La$_{6}$GeTe$_{5}$ [No. 12] by HSE03 => electronic density of states near the Fermi level (within about 0.4 eV) 0.458 states/eV per atom
AlPt$_{7}$Ge$_{2}$ (100) surface [No. 139], d$_{slab}$ = 4.0 Å by N12 => electronic density of states near the Fermi level (within about 0.2 eV) 0.563 states/eV per atom
ZnZrSc$_{2}$ [No. 123] by DFT-PBEsol => single-crystal elastic constant C33 103.8 GPa, single-crystal elastic constant C44 59.89 GPa, Hill-averaged Poisson ratio 0.274, longitudinal wave speed c$_{L}$ in a polycrystal 5.136 km/s, v$_{t}$ (polycrystal) 2.866 km/s, θ$_{D}$ from elastic constants 348.1 K
Al$_{3}$Co$_{2}$Si [No. 227], neutral antisite Al on the Si sublattice, 24-atom supercell by r2SCAN+rVV10 => electronic density of states near the Fermi level (within about 0.4 eV) 0.271 states/eV per atom